gaseous IrCp(C2H4)(CO)⁻, doublet, anion of: carbonyl(cyclopentadienyl)(ethylene)iridium | ωB97X-D3(BJ) (remark: the ion is at best metastable) | Hirshfeld spin population on the ethylene ligand 0.01 | unpaired spin population on the carbon monoxide ligand from Hirshfeld analysis 0.58